MnO₅Sr₂Tl [P4/mmm] / r2SCAN+U / mean Bader basin volume (Tl) 18.5 Å³ / mean Bader basin volume (Sr) 15.5 Å³ / mean Bader basin volume (Mn) 7.6 Å³ / mean Bader basin volume (O) 13.3 Å³
MnNb₅Ru₆ [Immm] / r²SCAN / mean Bader basin volume (Nb) 13.1 Å³ / mean Bader basin volume (Mn) 11.1 Å³ / mean Bader basin volume (Ru) 18.2 Å³
Mn₄NbPt₁₅ [P4/mmm] / r²SCAN / mean Bader basin volume (Nb) 11.3 Å³ / mean Bader basin volume (Mn) 9.7 Å³ / mean Bader basin volume (Pt) 16.8 Å³
SbSe₄Sn [C2/m] / r2SCAN+rVV10 / mean Bader basin volume (Sn) 16.8 Å³ / mean Bader basin volume (Sb) 19.6 Å³ / mean Bader basin volume (Se) 30.5 Å³